{"formula": "Fe2PtNi3", "sg": "P4/mmm", "xc": "WC", "total magnetic moment per atom [Bohr magnetons per atom]": 1.25}
{"formula": "LaMn2Ge2", "sg": "I4/mmm", "case": "(101) surface, 11.3 Å film", "xc": "PBE", "total magnetic moment per atom [Bohr magnetons per atom]": 0.97}
{"formula": "CoAl", "sg": "R-3m", "case": "(10-10) surface, 6.2 Å film", "xc": "rev-vdW-DF2", "total magnetic moment per atom [Bohr magnetons per atom]": 0.28}
{"formula": "CrGeTe2 (001)", "sg": "Pnnm, no. 58", "case": "8.1 Å film", "xc": "PBE", "total magnetic moment per atom [Bohr magnetons per atom]": 1.00}
{"formula": "Fe4MnPdPt2Ni8", "sg": "Fmm2, no. 42", "xc": "LDA", "total magnetic moment per atom [Bohr magnetons per atom]": 1.30}
{"formula": "chromium(II) bromide", "sg": "C2/m, no. 12", "xc": "HSE06", "remark": "not the ground state", "total magnetic moment per atom [Bohr magnetons per atom]": 1.33}
{"formula": "DyLaRu6BC3", "sg": "P-6m2, no. 187", "xc": "PBE", "total magnetic moment per atom [Bohr magnetons per atom]": 0.42}
{"formula": "VNbO4 (100)", "sg": "I-4m2, no. 119", "case": "5.8 Å film", "xc": "PBE", "total magnetic moment per atom [Bohr magnetons per atom]": 0.26}